Computed values

monoclinic YKC4 (#12) by GGA-PBE -> effective mass of electrons 0.78 mₑ
tetragonal ZnSn3O4 (#107), two-dimensional structure, layer count 1 by PBE+D3(BJ) -> cleaving energy 0.46 J m-2
hexagonal Ge3Si3N8 (#174), Ge_i^0, 28-atom simulation cell, with respect to the elemental phases by r2SCAN meta-GGA (remark: doubtful: it includes the strain energy of another functional's geometry) -> energy of formation 5.62 eV
LaYGeI2 (R3m), sheet, 1 layer by PBE+D3(BJ) (remark: doubtful) -> ionization energy 4.79 eV
tetragonal NbTaAl2Pb4O12 (#139) by PBEsol0 -> computed maximum gap around the Fermi energy 2.854 eV, computed ε(lowest unoccupied) − ε(highest occupied) 2.854 eV
ferroelectric lithium niobate (11-20) (#161), 7.6 Å thin film by DFT-LDA -> ionization energy 7.43 eV
hexagonal titanium monoselenide (#194) by DFT-LDA (remark: doubtful: it includes the strain energy of another functional's geometry) -> enthalpy of formation -1.25 eV/atom; vs observed: TiSe (phase not stated): formation enthalpy = -222 kJ/mol (298.15 K, provisional value, uncertainty 42 kJ/mol, phase homogeneity range uncertain, calorimetry)
Bi2Te3-type indium(III) telluride, two-dimensional structure, layer count 3 by PBE+D3(BJ) -> electron work function 5.23 eV
tetragonal Al5CuMoW (#123), W_Al^0 (next to 8 Al and 4 W), cell size N_atoms = 32 by DFT-LDA -> density of states within about 0.4 eV of the Fermi energy 0.284 states/eV per atom
rhombohedral AlGaPSb (#160) by GGA-PBE (remark: doubtful: it includes the strain energy of another functional's geometry) -> enthalpy of formation -0.23 eV/atom
Pt3NiSi4 (P21/m), (010) surface, 8.8 Å film by DFT-LDA -> density of states within about 0.2 eV of the Fermi energy 0.368 states/eV per atom
tetradymite-type Sb2SeTe2 (#166), two-dimensional structure, layer count 1 by PBE+D3(BJ) -> electron affinity (EA) 4.21 eV
Ge2SnSiO8 (Immm) by PBE+D3 (remark: doubtful: it includes the strain energy of another functional's geometry) -> enthalpy of formation -1.86 eV/atom
tetragonal zinc thiochromite (#141), As_S, 1 out of 16 by GGA-PBE (remark: doubtful: the moment doesn't fit the electron count, so bands are partly filled on this k-mesh) -> total spin magnetic moment of the cell 22.89 Bohr magnetons, maximum local spin moment 2.693 Bohr magnetons
monoclinic MoWSe2Te2 (#6) by PBE+D3(BJ) -> effective mass of electrons 0.55 mₑ
monoclinic Cu5Ni2 (100) (#12), 4.0 Å thin film by AM05 -> electron work function 4.44 eV